Calculated properties

r²SCAN+rVV10 gives the (110) surface of LaBi (Fm-3m) (ending in LaBi over LaBi) a mean tensile surface stress (τ11 + τ22)/2 of 0.8 N/m. r²SCAN with HSE06 band edges predicts that the Cl_O defect in SrAu₂O₄ (I4₁/a, tetragonal) has a number of unpaired electrons (q = +1) of 0.00, a number of unpaired electrons (q = 0) of 1 and a number of unpaired electrons (q = -1) of 2. DFT-HSE06 gives the C_As defect in B₂AsP (P4̄m2, tetragonal) a (0/-) defect level above the top of the valence band of 0.06 eV and a (0/-) defect level below the bottom of the conduction band of 1.75 eV. DFT-r2SCAN predicts that a (1 0 3)-oriented SrAg₂Al₅ surface (Immm, orthorhombic) (Ag termination above 2 Al) has an E_vac − EF of 4.0 eV.